DFT results

formula  symmetry  case  functional  remark  result
zinc-blende SiGe  -  W at an interstitial site, an ordered alloy, charge +1, spin 1/2, about C3v symmetry, nucleus: Si with 4 Ge at 2.39 to 2.40 Å, 4.62 Å from the atom with the most spin, mean of 3 alike  HSE  sensitive to the k-mesh  N↑ − N↓ in the atom's Voronoi cell 0.003 electrons; spin-up minus spin-down s occupation in the atom's PAW sphere 0.001 electrons; p-orbital spin population in the atom's PAW sphere 0.001 electrons
4H-SiC  -  C on the Si site paired with an O-on-C substitution, 4H polytype, charge +1, spin 1/2, on the hexagonal site of C and the quasi-cubic site of Si, about Cs symmetry, nucleus: Si with 4 C at 1.88 to 1.91 Å, 2.68 Å from the atom with the most spin  DD-PBE0 on HSE06 geometries  -  N↑ − N↓ in the atom's Voronoi cell 0.036 electrons
baddeleyite-type HfO<sub>2</sub>  -  Hg-on-Hf substitution, charge -3, spin 1/2, about C1 symmetry, nucleus: Hg with 6 O at 2.28 to 2.59 Å, part of the defect and with the most spin  HSE  this charge is never the stable one  N↑ − N↓ in the atom's Voronoi cell 0.456 electrons; spin-up minus spin-down s occupation in the atom's PAW sphere 0.412 electrons; p-orbital spin population in the atom's PAW sphere 0.010 electrons; d contribution to the site's PAW-sphere spin magnetisation 0.004 electrons
monoclinic ZrO<sub>2</sub>  P2<sub>1</sub>/c  F-on-O substitution paired with a N-on-O substitution, charge -1, spin 1/2, on the O site with 4 Zr at a mean 2.21 Å and the O site with 3 Zr at a mean 2.09 Å, about C1 symmetry, nucleus: Zr with 7 O at 2.08 to 2.26 Å, 3.24 Å from the atom with the most spin  PBEsol on HSE06 geometries  -  N↑ − N↓ in the atom's Voronoi cell 0.151 electrons